Simulation summary

| compound | functional | remark | ΔH of reaction at 298 K [kJ/mol] | Gibbs free energy of reaction at 100 °C and 1 bar [kJ/mol] | Gibbs free energy of reaction at 200 °C and 1 bar [kJ/mol] | Gibbs free energy of reaction at 300 °C and 1 bar [kJ/mol] | Gibbs free energy of reaction at 400 °C and 1 bar [kJ/mol] |
|---|---|---|---|---|---|---|---|
| gas-phase addition reaction of CrO2Cl2 with SiH2Cl2 giving CrO(SiH2ClO)Cl3 | ωB97M-V//ωB97X-D3(BJ) | not checked against measurements | 75.9 | 137.7 | 155.3 | 172.8 | 190.3 |